First-principles data

[PBE] ordered CdS0.2Se0.4Te0.4 (space group R3m, #160) (remark: without LO-TO splitting): top zone-centre optical mode = 257 cm⁻¹
[PET-OMat-S (machine-learned potential)] ordered Sn0.125Ge0.375Si0.5C (space group R3m, #160): elastic stiffness constant C44 = 127.1 GPa, maximum phonon frequency at Γ (simulation cell) = 805.6 cm⁻¹, formation energy referenced to the R3m phases of SnSiC2 and GeSiC2 = 17.91 meV per atom